With r2SCAN+rVV10//rev-vdW-DF2, we obtain for the reaction N2O* → N2* + O* on Ir(111) precovered with 7.8 CO per nm² (1.03 nm² cell) (remark: the same calculation in rev-vdW-DF2 missed its lab check on clean surfaces' barriers; the layer rearranges into a higher form than its reference, and a lower one may exist) an intrinsic activation energy of the surface step, from the adsorbed reactant of 0.04 eV. Calculations on the reaction RuCp2* → Ru(cyclo[CCHCHCHCH])(Cp)* + H* on Al-terminated RuAl(100) precovered with 3.1 CH3CH(CH2)CH3 per nm² (surface cell area 1.61 nm²) with r2SCAN+rVV10//rev-vdW-DF2 (remark: the same calculation in rev-vdW-DF2 missed its lab check on clean surfaces' barriers; the saddle has no imaginary mode on a rigid slab) yield an intrinsic activation energy of the surface step, from the adsorbed reactant of 1.35 eV, a transition-state energy relative to the gas-phase reactant of 0.64 eV and a difference in gas-referenced transition-state energy between the covered and clean surfaces (covered − clean) of 0.20 eV. With rev-vdW-DF2, we obtain for the surface reaction SiH(CH3)3* → Si(CH3)3* + H* over Mo(110) in the presence of 2.3 adsorbed acac groups per nm² (1.75 nm² cell, acac: acetylacetonate) (remark: this method missed its lab check on clean surfaces' barriers; the layer has a lower arrangement that the search missed) an intrinsic activation energy of the surface step, from the adsorbed reactant of 0.55 eV and a transition-state energy relative to the gas-phase reactant of 0.11 eV. With optB88-vdW//rev-vdW-DF2, we obtain for CH3CH2OH(ads) → CH3CHOH(ads) + H(ads) on Ru(0001) at an O precoverage of 9.8 nm⁻² (surface cell area 1.02 nm²) (remark: the same calculation in rev-vdW-DF2 missed its lab check on clean surfaces' barriers; the barrier may be too high, as the path starts above the reactants' lowest state) an intrinsic activation energy of the surface step, from the adsorbed reactant of 1.30 eV, an Ea,rev (from separately adsorbed products) of 0.40 eV and a difference in gas-referenced transition-state energy between the covered and clean surfaces (covered − clean) of 0.17 eV. Calculations on the reaction Al(CH3CH(CH2)CH3)(dmap)* → Al(dmap)* + CH3CH(CH2)CH3* on Al-terminated Ni2Al3(10-11) (dmap: 1-dimethylamino-2-propoxide) with RPBE//rev-vdW-DF2 yield an intrinsic activation energy of the surface step, from the adsorbed reactant of 1.23 eV. With rev-vdW-DF2, we obtain for O2 dissociation (O2* → 2 O*) on Rh(111) with 9.9 preadsorbed CO per nm² (surface cell area 1.01 nm²) (remark: this method missed its lab check on clean surfaces' barriers) an intrinsic activation energy of the surface step, from the adsorbed reactant of 0.18 eV, an Ea,rev (from separately adsorbed products) of 2.36 eV and a difference in gas-referenced transition-state energy between the covered and clean surfaces (covered − clean) of 0.75 eV. Calculations on the reaction AlH3Cl* → AlH2Cl* + H* on Al-terminated NiAl(100) with r2SCAN+rVV10//rev-vdW-DF2 (remark: the same calculation in rev-vdW-DF2 missed its lab check) yield an intrinsic activation energy of the surface step, from the adsorbed reactant of 0.41 eV.